Task: estimate the r2SCAN+rVV10 result for Rb2Ni3Se4 (space group Fddd).
Answer: volume 24.0 Å^3/atom